r2SCAN meta-GGA run on hexagonal Zr₃CoAl₃Si₂ (P6̄2m) finished: unscreened free-carrier plasma energy ħω_p = 2.85 eV, minimum unscreened plasma energy over polarizations = 2.70 eV, position of the lowest plasmon resonance = 17.38 eV, total solar absorptance of an opaque surface = 47 %, VLT (10 nm film) = 21 %, spectral width of the indefinite-permittivity range = 0.00 eV